First-principles data

Formula  Space group  Functional  Result
CePaO4  R-3m  DFT-r2SCAN  electrons per atom (filled shells, Pa 5f) 1.5; band centre from the valence band top (filled shells, Pa 5f) -4.81 eV; electrons per atom (filled shells, O 2p) 4.6; band centre from the valence band top (filled shells, O 2p) -5.17 eV
YNiRuB2  I-4m2  DFT-r2SCAN  electrons per atom (filled shells, Y 4d) 1.9; band centre from the Fermi level (filled shells, Y 4d) -3.23 eV; electrons per atom (filled shells, Ni 3d) 8.7; band centre from the Fermi level (filled shells, Ni 3d) -2.78 eV; electrons per atom (filled shells, Ru 4d) 7.3; band centre from the Fermi level (filled shells, Ru 4d) -3.51 eV
Ba2PtBiN  P4/mmm  r²SCAN+rVV10  electrons per atom (filled shells, Ba 5p) 6.0; band centre from the Fermi level (filled shells, Ba 5p) -13.79 eV; electrons per atom (filled shells, Pt 5d) 8.5; band centre from the Fermi level (filled shells, Pt 5d) -3.72 eV; electrons per atom (filled shells, Bi 6s) 1.8; band centre from the Fermi level (filled shells, Bi 6s) -10.12 eV
CuAl  C2/m  DFT-r2SCAN  electrons per atom (filled shells, Cu 3d) 9.7; band centre from the Fermi level (filled shells, Cu 3d) -4.16 eV; electrons per atom (filled shells, Al 3p) 2.5; band centre from the Fermi level (filled shells, Al 3p) -4.68 eV
Ba2ReH7  Fmm2  DFT-r2SCAN  electrons per atom (filled shells, Ba 5p) 6.0; band centre from the valence band top (filled shells, Ba 5p) -13.28 eV; electrons per atom (filled shells, Re 5d) 6.5; band centre from the valence band top (filled shells, Re 5d) -1.90 eV; electrons per atom (filled shells, H 1s) 1.3; band centre from the valence band top (filled shells, H 1s) -3.80 eV
Mg14CoNi  Amm2  DFT-r2SCAN  electrons per atom (filled shells, Co 3d) 8.0; band centre from the Fermi level (filled shells, Co 3d) -2.19 eV; electrons per atom (filled shells, Ni 3d) 9.1; band centre from the Fermi level (filled shells, Ni 3d) -1.44 eV
BaTeO4  Pbcn  DFT-r2SCAN  electrons per atom (filled shells, O 2p) 5.1; band centre from the valence band top (filled shells, O 2p) -2.13 eV
Cs4Y3UTe8  R-3m  r²SCAN+rVV10  electrons per atom (filled shells, Cs 5p) 6.0; band centre from the valence band top (filled shells, Cs 5p) -9.89 eV; electrons per atom (filled shells, Y 4d) 1.8; electrons per atom (filled shells, U 6d) 2.0; electrons per atom (filled shells, U 5f) 3.2; band centre from the valence band top (filled shells, U 5f) -0.14 eV
HfCoBN  P4/nmm  DFT-r2SCAN  electrons per atom (filled shells, N 2p) 4.1; band centre from the Fermi level (filled shells, N 2p) -5.72 eV
Mn2PtSe6  C2/m  r²SCAN+rVV10  electrons per atom (filled shells, Mn 3d) 5.3; band centre from the valence band top (filled shells, Mn 3d) -3.68 eV; electrons per atom (filled shells, Pt 5d) 8.4; band centre from the valence band top (filled shells, Pt 5d) -4.27 eV; electrons per atom (filled shells, Se 4p) 4.4; band centre from the valence band top (filled shells, Se 4p) -3.28 eV
SrCaGa  C2/m  DFT-r2SCAN  electrons per atom (filled shells, Ga 4s) 1.7; band centre from the Fermi level (filled shells, Ga 4s) -5.74 eV; electrons per atom (filled shells, Ga 4p) 3.0; band centre from the Fermi level (filled shells, Ga 4p) -1.30 eV
LiTl3U2Se6  C2/m  r²SCAN+rVV10  electrons per atom (filled shells, Se 4p) 4.5; band centre from the Fermi level (filled shells, Se 4p) -2.79 eV
Ni3S2 (nickel subsulphide)  Cmcm  DFT-r2SCAN  electrons per atom (filled shells, Ni 3d) 8.8; band centre from the Fermi level (filled shells, Ni 3d) -2.17 eV; electrons per atom (filled shells, S 3p) 4.6; band centre from the Fermi level (filled shells, S 3p) -5.86 eV
BaV2F12  C2  r²SCAN+rVV10  electrons per atom (filled shells, Ba 5p) 6.0; band centre from the valence band top (filled shells, Ba 5p) -8.12 eV; electrons per atom (filled shells, V 3d) 2.6; band centre from the valence band top (filled shells, V 3d) -3.43 eV; electrons per atom (filled shells, F 2p) 5.5; band centre from the valence band top (filled shells, F 2p) -1.69 eV
AgAu5Bi  P4/mmm  DFT-r2SCAN  electrons per atom (filled shells, Bi 6p) 3.3; band centre from the Fermi level (filled shells, Bi 6p) -3.35 eV
NaGeBr3  R3c  r²SCAN+rVV10  electrons per atom (filled shells, Ge 4s) 1.9; band centre from the valence band top (filled shells, Ge 4s) -6.66 eV; electrons per atom (filled shells, Ge 4p) 1.7; electrons per atom (filled shells, Br 4p) 5.4; band centre from the valence band top (filled shells, Br 4p) -2.80 eV
Sc2PtGe2  C2/m  DFT-r2SCAN  electrons per atom (filled shells, Sc 3d) 1.8; band centre from the Fermi level (filled shells, Sc 3d) -2.25 eV; electrons per atom (filled shells, Pt 5d) 9.0; band centre from the Fermi level (filled shells, Pt 5d) -4.31 eV; electrons per atom (filled shells, Ge 4s) 1.4; band centre from the Fermi level (filled shells, Ge 4s) -9.39 eV
cubic antiperovskite Sr3PbO  -  r²SCAN+rVV10  electrons per atom (filled shells, Pb 6s) 1.7; band centre from the Fermi level (filled shells, Pb 6s) -8.36 eV; electrons per atom (filled shells, Pb 6p) 4.5; band centre from the Fermi level (filled shells, Pb 6p) -1.57 eV; electrons per atom (filled shells, O 2p) 5.4; band centre from the Fermi level (filled shells, O 2p) -4.59 eV
GdO2  C2/m  DFT-r2SCAN  electrons per atom (filled shells, Gd 5d) 1.2; band centre from the valence band top (filled shells, Gd 5d) -2.69 eV; electrons per atom (filled shells, Gd 4f) 7.1; band centre from the valence band top (filled shells, Gd 4f) -2.47 eV; electrons per atom (filled shells, O 2p) 4.6; band centre from the valence band top (filled shells, O 2p) -2.49 eV
Mg7In  I4/mmm  DFT-r2SCAN  electrons per atom (filled shells, In 5s) 1.7; band centre from the Fermi level (filled shells, In 5s) -5.62 eV; electrons per atom (filled shells, In 5p) 3.7; band centre from the Fermi level (filled shells, In 5p) -2.50 eV
AuBiAs2  C2/m  DFT-r2SCAN  electrons per atom (filled shells, As 4s) 1.8; band centre from the Fermi level (filled shells, As 4s) -11.20 eV; electrons per atom (filled shells, As 4p) 3.3; band centre from the Fermi level (filled shells, As 4p) -3.86 eV
Ca4Ti3SnSi4O20  P-1  DFT-r2SCAN  electrons per atom (filled shells, Si 3p) 0.9; band centre from the valence band top (filled shells, Si 3p) -3.94 eV; electrons per atom (filled shells, O 2p) 5.1; band centre from the valence band top (filled shells, O 2p) -2.21 eV
Nd3Si2S8I  C2/c  DFT-r2SCAN  electrons per atom (filled shells, Nd 5d) 1.7; electrons per atom (filled shells, Si 3p) 2.2; electrons per atom (filled shells, S 3p) 4.7; band centre from the valence band top (filled shells, S 3p) -2.20 eV; electrons per atom (filled shells, I 5p) 5.3; band centre from the valence band top (filled shells, I 5p) -1.15 eV
Ti5NiRh4  P4/mmm  DFT-r2SCAN  electrons per atom (filled shells, Ti 3d) 2.8; band centre from the Fermi level (filled shells, Ti 3d) -2.69 eV; electrons per atom (filled shells, Ni 3d) 8.7; band centre from the Fermi level (filled shells, Ni 3d) -2.73 eV; electrons per atom (filled shells, Rh 4d) 8.3; band centre from the Fermi level (filled shells, Rh 4d) -3.64 eV